Formula	Symmetry	Functional	Remark	Electron effective mass [electron masses]
lithium scandium telluride LiScTe₂	P-3m1	WC	-	0.55
LiAlSnPbO6	R3	AM05	-	0.30
calcium zinc oxide Ca₂ZnO₃	Cc	r²SCAN	-	0.41
barium cadmium lanthanum oxide BaCdLa₂O₅	Immm	OFR2	-	0.81
Cs₃NbSe₃Te	R3m	r2SCAN+D3(BJ)	-	1.18
yttrium scandium gallium nitride Y₃Sc₂Ga₂N₇	I4/mmm	v2-sregTM	-	0.21
MgZn₄Se₄Te	Imm2	r²SCAN	-	0.14
PbSnSeS	C2/m	HSE	doubtful: the gap is so narrow that the bands may be inverted	0.11
yttrium vanadium selenide YVSe₄	I4₁/a	r²SCAN	-	1.40
Bi₃SbNb₄O₁₆	P1	r²SCAN	-	1.40
strontium aluminum sulfide SrAl₂S₄	I422	GGA-PBEsol	-	0.46
LaLu₃Te₄F₄	Imm2	TASK	-	0.34